Within r2SCAN meta-GGA, an O atom (bonded to 1 In and 3 Zn; 3.63 Å from the defect) at interstitial H (charge +1; as a hydroxyl; nearest metals Ga at 2.4 Å, In at 2.5 Å, In at 2.7 Å, In at 2.9 Å and In at 3.0 Å) in a-InGaZnO4 (remark: such values missed their lab check; a learned potential made the glass; the sign means little, as η is near 1) is found to have a quadrupole coupling C_Q of ¹⁷O of -2.43 MHz and a field-gradient asymmetry η of 0.95.